DFT results

Q: What does HSEsol give for the (010) face of marcasite-type OsTe2 (6.4 Å thick film)?
A: The electron affinity is 4.73 eV.

Task: estimate the r²SCAN+SOC result for a neutral Pt_La center in LaPt4Zn2Al [R-3m, rhombohedral] (32-atom cell, chemical potentials of the pure elements) (remark: doubtful: it includes the strain energy of another functional's geometry).
Answer: defect formation energy 4.43 eV

Task: estimate the HSE result for a H_O center (site 1 of 3) in LaB3O6 [C2/c, monoclinic] (1/36 substitution).
Answer: substitution energy 6.87 eV

Q: What does HSEsol+SOC give for the (11-20) face of CsPbTlBr6 [P312, trigonal] (15.1 Å thick film)?
A: The electron affinity is 5.00 eV.

Q: What does WC give for a Bi_V center in palmierite-type Sr3V2O8 (1/4 substitution) (remark: doubtful: it includes the strain energy of another functional's geometry)?
A: The substitution energy is 9.14 eV.

Task: estimate the optB88-vdW result for Ta5Nb [R-3m, rhombohedral].
Answer: energy of formation 0.14 eV per atom

Q: What does WC give for Ga3PAsSb [Cmc21] (remark: doubtful: it includes the strain energy of another functional's geometry)?
A: The energy of formation is -0.24 eV per atom.

Q: What does r²SCAN+rVV10 give for a Ni_Cu center in BaCu2Si [R-3m, rhombohedral] (1/16 substitution)?
A: The density of states within about 0.4 eV of the Fermi level is 0.421 states/eV per atom.

Q: What does r²SCAN give for a neutral In vacancy in Ti9ZnIn2 [P4/mmm] (24-atom cell, from the pure elements)?
A: The defect formation energy is 3.79 eV.

Task: estimate the SOGGA result for the (010) face of ordered ZnS0.2Se0.4Te0.4 [Cm, monoclinic] (4.1 Å thick film) (remark: doubtful: it includes the strain energy of another functional's geometry).
Answer: surface energy 0.30 J/m²

Task: estimate the HLE17 result for a neutral Se_i center in Nb3MoS7Se [R3m, rhombohedral] (36 atoms per supercell).
Answer: density of states within about 0.4 eV of the Fermi level 0.599 states/eV per atom

Task: estimate the GGA-PBEsol result for the (100) face of ordered In0.2Ga0.8Sb [Imm2, orthorhombic] (8.8 Å thick film).
Answer: surface energy 0.53 J/m²

Q: What does HSE give for an As_Ge center in Ba5Ge2Bi [Fmmm, orthorhombic] (1/8 substitution)?
A: The density of states within about 0.4 eV of the Fermi level is 0.312 states/eV per atom.

Q: What does HSE give for the (010) face of RbLiCdS2 [C2/m, monoclinic] (8.4 Å thick film)?
A: The electron affinity is 2.35 eV.

Task: estimate the rev-vdW-DF2 result for a Br_Se center (site 3 of 4) in ordered W0.75Mo0.25S0.5SeTe0.5 [P3m1, trigonal] (1/12 substitution).
Answer: substitution energy 1.23 eV

Task: estimate the GGA-PBEsol result for the (110) surface of U2PtC2 [I4/mmm] (4.9 Å film).
Answer: net moment 0.73 μB per atom

Q: What does GGA-PBEsol give for a Sb_Si center in Gd2Si2O7 [C2/m, monoclinic] (1/6 substitution)?
A: The net spin moment of the cell is 43 μB and the largest spin moment on one atom is 6.869 μB.

Task: estimate the GGA-PBEsol result for Ir3Cu2 [R-3m, rhombohedral].
Answer: volume 13.2 Å³ per atom

Q: What does r²SCAN+SOC give for the (100) face of LaIrSn3 [I4mm, tetragonal] (11.9 Å thick film)?
A: The calculated band gap is 0.00 eV.

Task: estimate the HSE12s result for the (001) face of ScAgSe2 [P212121, orthorhombic] (19.6 Å thick film).
Answer: calculated band gap 1.86 eV

Q: What does MACE-MPA-0 (machine-learned potential) give for ScRhPt2 [C2/m, monoclinic]?
A: The shear modulus (Hill average) is 87.36 GPa, the Young's modulus (Hill average) is 226.5 GPa, the elastic constant C11 is 263.2 GPa, the elastic constant C12 is 149.4 GPa, the elastic constant C13 is 144.2 GPa and the elastic constant C33 is 267.4 GPa.

Q: What does HSE give for a Pt_Al center in FeAl [Pm-3m, cubic] (1/16 substitution) (remark: doubtful: the cell isn't fully relaxed)?
A: The density of states within about 0.4 eV of the Fermi level is 0.204 states/eV per atom, the spin polarisation near the Fermi level is -8.21 %, the net spin moment of the cell is 41.18 μB and the largest spin moment on one atom is 3.064 μB.

Q: What does r²SCAN give for a neutral He_i center in LaBSiO5 stillwellite [P31, trigonal] (24 atoms per supercell) (remark: doubtful: the cells may differ in a second way, such as a distortion that only some of them made, so their differences needn't come from the stated change)?
A: The largest shift of a host atom is 0.396 Å.

Q: What does r²SCAN give for a Ru_Cd center in chalcopyrite CdSnAs2 (1/8 substitution)?
A: The mean distance from the doped site to its 4 nearest neighbours is 2.360 Å and the change in volume per atom is -1.876 %.